We ran HSE06 on the (11-20) surface of trigonal BaSrPt2Ga2 (P-3m1, #164) (8.7 Å film) and found that its density of states within about 0.2 eV of the Fermi energy is 0.494 states/eV per atom. When the (0 0 1) surface of cubic In (indium) (P4132, #213) (6.0 Å film) is calculated with HSE06 (remark: doubtful), the density of states within about 0.2 eV of the Fermi energy is 0.367 states/eV per atom. We ran r2SCAN+D3(BJ) on the (1 0 0) surface of monoclinic Pd8InAl2 (C2/m, #12) (19.3 Å film) and found that its density of states within about 0.2 eV of the Fermi energy is 0.388 states/eV per atom. When orthorhombic Ge9C (Imm2, #44) is calculated with r2SCAN+D3(BJ), the density of states within about 0.2 eV of the Fermi energy is 0.041 states/eV per atom. When the (11-20) surface of ZrAuIn (P63/mmc) (9.6 Å film) is calculated with r2SCAN+SOC, the density of states within about 0.2 eV of the Fermi energy is 0.530 states/eV per atom. We ran PBEsol on the (110) surface of V8Ir (I4/mmm) (6.3 Å film) and found that its density of states within about 0.2 eV of the Fermi energy is 1.315 states/eV per atom. We ran r2SCAN on trigonal PdAgSn2 (P-3m1, #164) and found that its density of states within about 0.2 eV of the Fermi energy is 0.339 states/eV per atom and its mean Fermi speed is 10.21 10⁵ m/s. We ran AM05 on a thin film exposing the (101) face of MnFe2Al3 (about 8 Å thick ({310} on the underlying cubic axes), with Cd for the outermost Al) and found that its density of states within about 0.2 eV of the Fermi energy is 0.966 states/eV per atom, its spin polarization near E_F is -61.35 % and its largest atomic spin magnetic moment is 3.004 Bohr magnetons. When a (010) film of La6AgIn5 (about 8 Å thick ({110} on the underlying cubic axes)) is calculated with rMS-RPBEl, the density of states within about 0.2 eV of the Fermi energy is 1.130 states/eV per atom. When the (0 1 0) surface of orthorhombic TiMo3 (Cmmm, #65) (4.5 Å film) is calculated with r2SCAN (remark: doubtful), the density of states within about 0.2 eV of the Fermi energy is 1.197 states/eV per atom. We ran LDA on tetragonal Nb2Rh (I4/mcm, #140) and found that its density of states within about 0.2 eV of the Fermi energy is 0.841 states/eV per atom. When the (0001) surface of hexagonal VCo3Ni3 (P63/m, #176) (10.0 Å film) is calculated with r2SCAN (remark: doubtful), the density of states within about 0.2 eV of the Fermi energy is 0.771 states/eV per atom, the spin polarization near E_F is -51.81 % and the largest atomic spin magnetic moment is 1.984 Bohr magnetons. When the (1 1 0) surface of tetragonal Ni3AuZn2 (P4/mmm, #123) (5.9 Å film) is calculated with vdW-DF-cx, the density of states within about 0.2 eV of the Fermi energy is 0.641 states/eV per atom. We ran SCAN+rVV10 on tetragonal YCo2Si2 (I4/mmm, #139) and found that its density of states within about 0.2 eV of the Fermi energy is 0.422 states/eV per atom. We ran TM on the (1 1 0) surface of tetragonal YScAuAg (P4mm, #99) (9.7 Å film) and found that its density of states within about 0.2 eV of the Fermi energy is 0.924 states/eV per atom. When the (10-10) surface of hexagonal Sc2Fe3Cu (P63/mmc, #194) (8.3 Å film) is calculated with r2SCAN+rVV10, the density of states within about 0.2 eV of the Fermi energy is 0.871 states/eV per atom, the spin polarization near E_F is -40.34 % and the largest atomic spin magnetic moment is 2.846 Bohr magnetons. We ran r2SCAN on the (10-10) surface of hexagonal Y2Ni3Cu (P63/mmc, #194) (8.8 Å film) and found that its density of states within about 0.2 eV of the Fermi energy is 0.687 states/eV per atom. When the (11-20) surface of trigonal FeCoNi2 (P-3m1, #164) (7.4 Å film) is calculated with optB88-vdW, the density of states within about 0.2 eV of the Fermi energy is 1.231 states/eV per atom, the spin polarization near E_F is -77.03 % and the largest atomic spin magnetic moment is 3.048 Bohr magnetons. When the (0001) surface of hexagonal Mg3YCu3 (P63/m, #176) (10.9 Å film) is calculated with SOGGA, the density of states within about 0.2 eV of the Fermi energy is 0.543 states/eV per atom. When PdCu2Sn4 (R-3m) is calculated with LDA, the density of states within about 0.2 eV of the Fermi energy is 0.359 states/eV per atom. We ran r2SCAN+rVV10 on tetragonal Nb4VMn5 (P4/mmm, #123) and found that its density of states within about 0.2 eV of the Fermi energy is 0.282 states/eV per atom. When tetragonal Y5Te (P4/mmm, #123) is calculated with r2SCAN, the density of states within about 0.2 eV of the Fermi energy is 1.479 states/eV per atom. We ran HSE06 on the (11-20) surface of rhombohedral Bi2AsSe (R-3m, #166) (10.2 Å film) and found that its density of states within about 0.2 eV of the Fermi energy is 0.168 states/eV per atom. We ran rVV10 on an ultrathin sheet of monoclinic VTeSe4 (C2/m, #12) (2 layers) and found that its density of states within about 0.2 eV of the Fermi energy is 0.358 states/eV per atom, its spin polarization near E_F is 74.88 % and its largest atomic spin magnetic moment is 1.304 Bohr magnetons. When the (11-20) surface of hexagonal RhAl3 (P63/mmc, #194) (10.6 Å film) is calculated with HISS, the density of states within about 0.2 eV of the Fermi energy is 0.202 states/eV per atom. When the (11-20) surface of CoNi3Cu3 (R3m) (6.2 Å film) is calculated with GAM, the density of states within about 0.2 eV of the Fermi energy is 1.138 states/eV per atom, the spin polarization near E_F is -75.25 % and the largest atomic spin magnetic moment is 1.949 Bohr magnetons. When the (11-20) surface of rhombohedral BaPd2Ge (R-3m, #166) (6.5 Å film) is calculated with PBEsol, the density of states within about 0.2 eV of the Fermi energy is 0.627 states/eV per atom. We ran HSE06 on the (001) surface of SrIr4Ga2Ge4 (I-42m) (4.5 Å film) and found that its density of states within about 0.2 eV of the Fermi energy is 0.556 states/eV per atom. We ran r2SCAN on the (1 0 0) surface of tetragonal RuRh4Pt4 (I4/mmm, #139) (8.2 Å film) and found that its density of states within about 0.2 eV of the Fermi energy is 1.390 states/eV per atom. We ran TASK on monoclinic Y2RhSn (P21/m, #11) and found that its density of states within about 0.2 eV of the Fermi energy is 0.374 states/eV per atom. When the (0 0 1) surface of monoclinic Au2Ag3Zn6 (C2/m, #12) (10.0 Å film) is calculated with r2SCAN+SOC (remark: doubtful), the density of states within about 0.2 eV of the Fermi energy is 0.279 states/eV per atom. We ran r2SCAN on the (0 0 1) surface of orthorhombic Sc6Ru5Co (Immm, #71) (6.7 Å film) and found that its density of states within about 0.2 eV of the Fermi energy is 1.055 states/eV per atom.